Formula  Symmetry  Theory  Bulk elastic modulus [GPa]
NaLiSnO3  C2  PBEsol  63
Al4InSb3As2  I-4m2  HSE06  60
Sc-Hf-Pt compound Sc2HfPt2  P-3m1  PBEsol  133
TiAg4Te3S  Cm  PBEsol  49